DFT results

trigonal RbSiF₅ [P3̄m1] was studied in r2SCAN+rVV10, where its B0 equals 13 GPa.
Within derived from HSE06, and from the study of a defect (r2SCAN, against HSE06's band edges), a Na-on-Cd substitution in monoclinic PbCd₃Si₂O₉ [P2₁/c] is found to have an energy separation between the dopant's acceptor level and the closer band edge of 0.98 eV.
monoclinic CaBiMgTaO₆ [P2₁] was studied in DFT-r2SCAN, where its B0 equals 152 GPa.
Li2Mg5Ga4Te12 [Pc] was studied in DFT-HSE06, where its computed smallest direct gap equals 2.47 eV and its computed E_gap with SO coupling equals 2.13 eV.
K2Mo2O7 [P-1] was studied in DFT-r2SCAN, where its B0 equals 33 GPa.
Within DFT-r2SCAN, NdAgOS [P4/nmm] is found to have a crystallographic density Dx of 6.83 g/cm³ and a signed distance to the hull of all other phases (positive above) of 21 meV/atom.
monoclinic Ta₈Mo₄AsSe₂₃ [Cm] was studied in r2SCAN+rVV10, where its E_f equals -0.84 eV per atom.
Within r2SCAN+rVV10, the neutral S vacancy in monoclinic ferrous thiocyanate [C2/m] (S-rich) is found to have a ΔEf of 1.53 eV.
In the lab, GaN (P63mc) shows a band gap of 3.44 eV (direct) and a band gap of 3.5 eV (bulk). Within DFT-HSE06, α-gallium mononitride is found to have a computed smallest direct gap of 3.20 eV and a computed E_gap with SO coupling of 3.19 eV.
tetragonal ScPd₅Sn [P4/mmm] was studied in DFT-r2SCAN, where its shear elastic modulus equals 56 GPa and its Young's modulus equals 148 GPa.
orthorhombic TaMnAl [Cmcm] was studied in DFT-r2SCAN, where its transport spin polarization (negative if minority spins dominate) equals 0.00 %, its smallest principal value of the plasma frequency tensor equals 1.49 eV, its plasma frequency maximized over polarization directions equals 2.01 eV, its ρ × λ equals 28.4 10⁻¹⁶ Ω m², its resistivity times electron mean free path along the axis where the product is smallest equals 23.5 10⁻¹⁶ Ω m² and its ρλ figure of merit along the least favorable axis equals 41.1 10⁻¹⁶ Ω m².
Within r2SCAN+rVV10, hexagonal W₄Te₇Se [P6₃mc] is found to have a shear elastic modulus of 32 GPa and a Young's modulus of 77 GPa.
tetragonal PbBi₂O₄ [I4/mmm] was studied in r2SCAN+rVV10, where its total magnetic moment per atom equals 0.00 μB per atom.
Within DFT-r2SCAN, monoclinic Ti₃CO₃ [P2₁/m] is found to have an E_f of -2.55 eV per atom.
Within DFT-r2SCAN, rhombohedral Si₅O(AsO₄)₆ [R3̄] is found to have an E_f of -1.93 eV per atom.
rhombohedral Fr₃SbTe₃ [R3m] was studied in G₀W₀@r2SCAN, where its computed G0W0 band gap equals 2.56 eV.
orthorhombic LaTi₃NbN₅ [Cmc2₁] was studied in DFT-r2SCAN, where its E_f equals -1.54 eV per atom.
Within DFT-r2SCAN, tetragonal Ti₂RuO₆ [P4₂/mnm] is found to have an E_f of -2.56 eV per atom.
Within DFT-r2SCAN, the (112) face of monoclinic V₃Ni₁₀Si [C2/m] is found to have a surface energy of 2.31 J/m^2.
Within DFT-r2SCAN, orthorhombic Th₂Co₂In [Immm] is found to have a volume per atom of 21.8 A^3/atom.
Within DFT-r2SCAN, monoclinic hafnium pyroarsenate [P2₁] is found to have a crystallographic density Dx of 4.52 g/cm³, a signed distance to the hull of all other phases (positive above) of 9 meV/atom and a cohesive energy of the solid of 5.24 eV per atom.
trigonal CuW₈N₁₂ [P312] was studied in DFT-r2SCAN, where its E_f equals -0.43 eV per atom.
InGa3Sb3As [P63mc] was studied in DFT-HSE06, where its computed smallest direct gap equals 0.33 eV and its computed E_gap with SO coupling equals 0.09 eV.
Within r2SCAN+U, triclinic MgFe₅V₆O₂₄ [P1] (remark: the magnetic order is undecided) is found to have a total magnetic moment per atom of 0.00 μB per atom.
Tl3NbS4 [Pnma] was studied in r2SCAN+rVV10, where its B0 equals 20 GPa.
tetragonal K₈Hg₂In₅VTe₁₆ [P4̄2m] was studied in DFT-HSE06, where its computed band-gap energy equals 1.16 eV.
Within r2SCAN+rVV10, rhombohedral RbBa₆SrBi₃Te₃ [R3] is found to have a total magnetic moment per atom of 0.00 μB per atom.
Within DFT-HSE06, Ag2ZnBe3Al2Te8 [P1] is found to have a valence band complexity factor Nv*K* from HSE06 of 0.9, a HSE06 hole effective mass along the lightest direction of 0.35 m0, a HSE06 hole effective mass along the heaviest direction of 1.06 m0, a smallest HSE06 direct gap between the top two valence bands near the band edge of 0.08 eV, an assured HSE06 complexity factor for holes of 0.9 and an assured hole DOS mass mdh calculated with the HSE06 hybrid functional of 0.47 m0.
Within DFT-r2SCAN, the (011) face of monoclinic BIT is found to have a surface energy of 0.92 J/m^2.
rhombohedral Ti₄Hg₂TlC₃ [R3m] was studied in DFT-r2SCAN, where its volume per atom equals 15.0 A^3/atom.
DySCl [Pmmn] was studied in r2SCAN+rVV10, where its E_f equals -2.55 eV per atom.
Within r2SCAN+rVV10, orthorhombic PrScS₃ [Pnma] is found to have a volume per atom of 22.3 A^3/atom.